{"compound": "Ag₂CuNTe₄", "space_group": "P-42c", "method": "WC", "remark": "doubtful: it includes the strain energy of another functional's geometry", "energy per atom referenced to the I-4 atomic arrangement [meV per atom]": 5.044}
{"compound": "Hg₂SnSiAs₄", "space_group": "Fmm2", "method": "r²SCAN", "remark": "doubtful: it includes the strain energy of another functional's geometry", "energy per atom referenced to the I-4 atomic arrangement [meV per atom]": 42.57}
{"compound": "CdHgZn2S4", "space_group": "Ama2", "method": "HSEsol", "remark": "doubtful: it includes the strain energy of another functional's geometry", "energy per atom referenced to the I-4 atomic arrangement [meV per atom]": 14.94}
{"compound": "Li2ZnGeS4", "space_group": "Fmm2", "method": "HSE06", "remark": "doubtful: it includes the strain energy of another functional's geometry", "energy per atom referenced to the I-4 atomic arrangement [meV per atom]": 22.74}
{"compound": "ordered Sn₀.₁₂₅Ge₀.₁₂₅Si₀.₇₅", "space_group": "C2", "system": "C2 configuration", "method": "r²SCAN", "energy per atom referenced to the I-4 atomic arrangement [meV per atom]": -1.864}
{"compound": "Hg2MgZnSe4", "space_group": "Aem2", "method": "TPSSh", "remark": "doubtful: it includes the strain energy of another functional's geometry", "energy per atom referenced to the I-4 atomic arrangement [meV per atom]": -0.489}
{"compound": "LiAgIn₂Se₄", "space_group": "Ama2", "method": "optB88-vdW", "remark": "doubtful: it includes the strain energy of another functional's geometry", "energy per atom referenced to the I-4 atomic arrangement [meV per atom]": 43.03}
{"compound": "InGa₂AlSb₄", "space_group": "Aem2", "method": "LDA", "energy per atom referenced to the I-4 atomic arrangement [meV per atom]": 2.036}